bare Cu(111) versus methylated amorphous SiO2 (a model of SiOCH), with 2.8 Si-CH3 and 1.4 OH per nm², initial uptake of bis(ethylcyclopentadienyl)ruthenium after the inhibitor benzenethiol (100 Pa; a layer with a one-molecule gap in each cell wherever it stays), 10 Pa precursor partial pressure
functional: transition-state theory on optB88-vdW//r²SCAN+rVV10 (no better than guessing on published processes)
remark: r2SCAN+rVV10 missed its lab check on sticking probabilities; first steps on ideal surfaces, not a film's selectivity; one patch of a glass that a learned potential made; the limits are for a further step that takes 1 s or no time; the slab may have a lower form; this approach missed its lab check on selectivity; uptake on Cu(111) may be too high; uptake on SiOCH may be too high
lower limit of the common logarithm of the Cu(111)-to-SiOCH uptake-rate ratio at 150 °C: -14.7
upper end of the range of log10(rate on Cu(111) / rate on SiOCH) for uptake at 150 °C: -11.0